Simulation summary

- Mg impurity in a Σ3 [1-10](112) symmetric tilt boundary of FCC Rh, on Rh sites, solute coverage 1.41 atoms/nm²: r²SCAN shortest Mg-Rh distance 2.64 Å, Bader charge of the Mg solute 1.61 e, expansion normal to the boundary, relative to the clean one 0.03 Å